Compound; Case; Method; Remark; Result
the gas-phase reaction Al(OH)2 → Al(OH) + OH; -; CCSD(T)//PBE0-D3(BJ); not checked against measurements; BDE_298 329.1 kJ/mol
gas-phase reaction SnCl3(NiPr2) → SnCl3 + NiPr2; -; PBE0-D3(BJ); not checked against measurements; "BDE_298 230.7 kJ/mol; reaction entropy at a temperature of 298 K and a pressure of 1 bar 195 J/(mol K)"
gas-phase reaction As(SiH3)3 → As(SiH3)2 + SiH3; -; ωB97M-V//PBE0-D3(BJ); -; "BDE_298 283.0 kJ/mol; ΔGr at 298 K and 1 bar 232 kJ/mol; ΔGr at 500 K and 1 bar 197 kJ/mol; ΔGr at 700 K and 1 bar 163 kJ/mol"
the gas-phase reaction SiF3I → SiF2I + F; -; r²SCAN-D4//PBE0-D3(BJ); -; BDE_298 636.2 kJ/mol
gas-phase reaction BMe3 → BMe2 + Me; -; ωB97M(2)//PBE0-D3(BJ); not checked against measurements; BDE_298 437.4 kJ/mol
gas-phase reaction GeMe2 → GeMe + Me; -; r²SCAN-D4//PBE0-D3(BJ); a structure keeps a stray imaginary mode; BDE_298 248.3 kJ/mol
gas-phase reaction GaF3(SMe2) → GaF3 + Me2S; -; PBE0-D3(BJ); this method missed its lab check; "BDE_298 129.6 kJ/mol; reaction entropy at a temperature of 298 K and a pressure of 1 bar 146 J/(mol K)"
gas-phase reaction PMe2(NiPr2) → PMe2 + NiPr2; -; r²SCAN-D4//PBE0-D3(BJ); not checked against measurements; BDE_298 251.6 kJ/mol
gas-phase reaction SnH3 → SnH2 + H; -; r²SCAN-D4//PBE0-D3(BJ); -; BDE_298 216.7 kJ/mol
the gas-phase reaction BH2Me → BHMe + H; -; PBE0-D3(BJ); not checked against measurements; "BDE_298 418.1 kJ/mol; reaction entropy at a temperature of 298 K and a pressure of 1 bar 115 J/(mol K)"
the gas-phase reaction Ag(mmp) → Ag + mmp; mmp: 1-methoxy-2-methyl-2-propoxo; r²SCAN-D4//PBE0-D3(BJ); not checked against measurements; BDE_298 188.6 kJ/mol
gas-phase reaction AlMe2(NEtMe) → AlMe(NEtMe) + Me; -; r²SCAN-D4//PBE0-D3(BJ); not checked against measurements; BDE_298 321.9 kJ/mol